First-principles data

According to MACE-MPA-0 (machine-learned potential), TaNbNi2 in Imma has a transverse speed of sound in a polycrystal of 2.260 km/s and an elastic Debye temperature of 309.3 K. According to MACE-MPA-0 (machine-learned potential), rhombohedral La2CoIr3 in R-3m, No. 166 has a transverse speed of sound in a polycrystal of 1.655 km/s and an elastic Debye temperature of 209.8 K.